compound	space group	case	method	result
alpha-cristobalite germania	-	N_O	r2SCAN with HSE06 band edges	(+/0) donor level above the valence band 1.24 eV; (+/0) donor level below the conduction band 4.21 eV; (0/-) acceptor level above the valence band 3.48 eV; (0/-) acceptor level below the conduction band 1.97 eV
monoclinic Ag₅Ba₂LaS₆	C2/m, No. 12	Hᵢ	hybrid DFT (HSE06)	(+/-) transition level above the valence band 1.49 eV; (+/-) transition level below the conduction band 0.76 eV